α-germanium, substitutional Li, defect conc. 1E20/cm3, q = -1, 2 unpaired e⁻, excl. free-carrier scattering by PBEsol (partly with r2SCAN force constants) + T-matrix and Boltzmann transport (remark: the same calculation in r2SCAN missed its lab check on dopants that give free carriers; leaves out scattering by the defect's spin or reorientation; rough, as its electronic state depends on the k-points; the host's gap nearly or wholly closes in this functional; rough, as an atom is too loosely held to be harmonic) → relative decrease in lattice thermal conductivity κ_L at 300 K 62 %, Δ(1/κ) at 300 K 33 m K/kW